Simulation summary

1. reaction RhCl(CO)2* → RhCl(CO)* + CO* on Si-terminated MnP-type RhSi(011) (axes b < a < c) precovered with 20.2 Rh per nm², periodic surface cell of 1.58 square nanometres: r2SCAN+rVV10//rev-vdW-DF2 (remark: the same calculation in rev-vdW-DF2 missed its lab check on clean surfaces' barriers; the surface itself rearranges; the clean surface's value is doubtful) transition-state destabilization relative to the clean surface, both energies referenced to the gas (positive = less stable) -1.91 eV
2. (001) face of germanium (2×1 structure, rest of the surface covered with Cl), band of the Ge-H stretch of GeH bonded to three Ge (one mode per cell) at the reacting site after the step SiH4(g) → SiH3* + H* (at the two atoms of one dimer (bare Ge and bare Ge)), slab model with a cell area of 2.6 nm²: PBEsol (remark: not checked against measurements; the product may have lower forms; rough, from few k-points) IIR per cell (in-plane, x + y) 19 km/mol